First-principles data

PBEsol gives Si: silicon with 1 As and 1 B added, and 1 Si removed, in charge state +1, structure 96c257 a total energy change from the initial state of -0.38 eV. r2SCAN meta-GGA gives HfO2: polar orthorhombic HfO2 with 1 Al and 3 H added, and 1 Hf removed, structure 920df9 a total energy change from the initial state of -1.24 eV. PBEsol gives WS2: monolayer WS2 with 4 O added and 1 S removed, structure 40a035 a total energy change from the initial state of -4.88 eV. PBEsol gives Ge: germanium with 2 N and 1 Si added, in charge state +2, structure 010c96 a total energy change from the initial state of -0.66 eV. PBEsol predicts that SiC: 4H-SiC with 1 C, 2 N and 1 P added, and 3 Si removed, structure e48ff2 has a total energy change from the initial state of -11.81 eV. r2SCAN meta-GGA predicts that MoS2: monolayer MoS2 with 2 Ni and 1 Re added, and 1 Mo and 1 S removed, structure 61f67a has a total energy change from the initial state of -0.18 eV. r2SCAN meta-GGA gives InP: InP with 2 N added, and 2 In and 1 P removed, structure 7103bf a total energy change from the initial state of -2.17 eV. PBEsol gives Cu: the Cu(111) surface with 1 F and 2 S added, structure ffcfd4 a total energy change from the initial state of 0.11 eV. PBEsol predicts that SiO2: α-quartz with 1 N and 3 O added, in charge state −1, structure 705eec has a total energy change from the initial state of -7.63 eV. r2SCAN meta-GGA predicts that Al2O3: α-Al2O3 with 1 C and 2 H added, structure e973c4 has a total energy change from the initial state of -1.05 eV. PBEsol gives GaN: GaN with 1 F, 1 Mg and 2 H added, and 1 Ga and 1 N removed, in charge state +1, structure 4b3dda a total energy change from the initial state of -2.01 eV.